Simulation summary

Ca$_6$Cu$_2$Zn (Immm) was studied in r²SCAN, where its DOS(E$_F$) equals 0.87 per eV per atom. Nb$_6$AlSn (Amm2) was studied in r²SCAN, where its ρλ along the worst axis equals 32.0 ×10⁻¹⁶ Ω m². Y$_3$NS$_3$ (P2$_1$/c) was studied in r²SCAN, where its cell volume per atom equals 22.3 Å3/atom. lutetium oxysulfate (C2/c) was studied in r²SCAN, where its r2SCAN E$_g$ w/o SOC equals 6.05 eV. Within r2SCAN shifted to the HSE06 gap, lanthanum borate (Ama2) is found to have an energy at which direct absorption first reaches 1 per micrometre of 6.49 eV, a computed E$_{onset}$ − E$_g$ of 0.58 eV, an energy at which direct absorption first reaches 10 per micrometre of 6.96 eV, an absorption coefficient at 589 nm from direct transitions of 0.00 per μm and a limiting efficiency of a 0.5-micrometre-thick solar cell based on the direct absorption spectrum of 0.0 %. K$_2$LiCoF$_6$ (Immm) was studied in r2SCAN+U, where its K/G equals 2.27, its compressional wave velocity equals 5.09 km/s, its shear sound velocity equals 2.68 km/s, its Debye-averaged speed of sound equals 3.00 km/s, its Debye temperature equals 384 K and its κ$_{min}$ equals 1.1 W m⁻¹ K⁻¹. C$_{10}$H$_8$CoN$_2$S$_2$ (C2/c) was studied in r2SCAN+rVV10 shifted to the HSE06 gap, where its long-wavelength refractive index equals 1.89, its ε$_{inf}$ equals 3.58, its n(589 nm) equals 1.97, its optical birefringence (λ → ∞) equals 0.264, its birefringence Δn at 589 nm equals 0.312 and its ν$_d$ equals 13. CaPd$_3$ (R$\bar{3}$m) was studied in r²SCAN, where its Bader volume averaged over Ca sites equals 13.5 Å^3 and its Bader volume averaged over Pd sites equals 19.9 Å^3.